Relaxed structures from a DFT study of a free-standing 0.58 nm diameter [10-10] nanowire of NbSi2 (P6222); 15 atoms per repeat

They can include metastable forms, forms that only their symmetry keeps from distorting, and reference structures, such as a clean host or a free molecule. Many lattices were held, and may come from another functional.

A wire (5 Nb and 10 Si atoms), relaxed in PBEsol:
15
Lattice="8.3246 0 0 0 16.3 0 0 -8.15 14.1162" pbc="T F F"
Si 1.746 4.957 4.523
Nb 4.013 3.94 4.783
Si 8.039 3.848 4.904
Nb 2.014 3.166 6.444
Si 7.709 2.167 6.646
Nb 6.205 4.5 6.586
Si 0.495 5.542 6.553
Si 4.539 2.374 6.689
Si 3.578 5.338 6.686
Si 0.253 3.446 8.411
Nb 6.111 2.872 8.604
Nb 2.012 5.161 8.618
Si 3.498 3.154 8.732
Si 4.82 5.214 8.841
Si 7.357 5.446 8.85

A wire (5 Nb and 10 Si atoms), relaxed in PBEsol:
15
Lattice="8.3246 0 0 0 16.3 0 0 -8.15 14.1162" pbc="T F F"
Si 6.352 2.868 4.708
Nb 4.162 4.075 4.742
Si 1.972 5.283 4.708
Si 7.922 2.928 6.43
Si 0.402 5.222 6.43
Si 4.77 2.5 6.647
Nb 2.243 3.294 6.572
Nb 6.082 4.856 6.572
Si 3.555 5.65 6.647
Nb 6.255 3.156 8.607
Nb 2.07 4.994 8.607
Si 0.511 2.95 8.748
Si 7.814 5.2 8.748
Si 3.642 2.977 8.852
Si 4.683 5.173 8.851

A wire (5 Nb and 10 Si atoms), relaxed in r2SCAN:
15
Lattice="8.3246 0 0 0 16.3 0 0 -8.15 14.1162" pbc="T F F"
Si 1.815 4.794 4.447
Nb 4.186 3.987 4.718
Si 8.065 3.812 4.894
Si 0.614 5.637 6.359
Nb 1.982 3.222 6.58
Nb 6.304 4.57 6.61
Si 3.649 5.398 6.576
Si 7.757 2.191 6.709
Si 4.534 2.511 6.663
Si 0.095 3.652 8.412
Nb 2.072 5.161 8.522
Nb 6.077 2.757 8.621
Si 3.5 2.985 8.779
Si 4.725 5.082 8.782
Si 7.017 5.366 9.199
